Task: estimate the rev-vdW-DF2 result for the reaction CHC(O)O* + O* → CC(O)O* + OH* on the Ir(100) surface.
Answer: C-H distance in the transition state (breaking bond) 1.38 Å, H-O distance in the transition state (forming bond) 1.26 Å, magnitude of the transition state's imaginary frequency (rigid slab) 1514 cm-1, net Bader charge on the adsorbate in the transition state -1.37 e and zero-point correction to the forward barrier -0.15 eV

Task: estimate the rev-vdW-DF2 result for the reaction Mo(C6H6)2* → Mo(cyclo[CCHCHCHCHCH])(C6H6)* + H* on Si-terminated tetragonal MoSi2(112) precovered with 19.4 Mo per nm² (1.65 nm² cell) (remark: the barrier may be far too high, as the path may not begin at the reactant's lowest pose; the surface itself rearranges).
Answer: C-H distance in the transition state (breaking bond) 1.51 Å, magnitude of the transition state's imaginary frequency (rigid slab) 1031 cm-1, net Bader charge on the adsorbate in the transition state -2.10 e and zero-point correction to the forward barrier -0.18 eV

Task: estimate the rev-vdW-DF2 result for the reaction Ru(PhEt)(chd)* → Ru(cyclo[CH2CHCHCHCHCH])(PhEt)* + H* on Ru(10-15) precovered with 5.9 NH per nm² (1.69 nm² cell, PhEt: ethylbenzene, chd: 1,3-cyclohexadiene) (remark: the barrier may be far too high, as the path may not begin at the reactant's lowest pose; the layer rearranges into a higher form than its reference, and a lower one may exist; the search may have missed a lower arrangement of the layer; the barrier may be too low, as DFT didn't follow the whole path).
Answer: C-H distance in the transition state (breaking bond) 1.52 Å, magnitude of the transition state's imaginary frequency (rigid slab) 724 cm-1, net Bader charge on the adsorbate in the transition state -0.74 e and zero-point correction to the forward barrier -0.09 eV

Task: estimate the rev-vdW-DF2 result for the reaction cyclo[C(CHCH3)CHCHCHCH]* → cyclo[C(CHCH2)CHCHCHCH]* + H* on Ni/Si-terminated NiSi(010) (axes b < a < c).
Answer: C-H distance in the transition state (breaking bond) 1.78 Å, magnitude of the transition state's imaginary frequency (rigid slab) 812 cm-1, net Bader charge on the adsorbate in the transition state -1.70 e and zero-point correction to the forward barrier -0.17 eV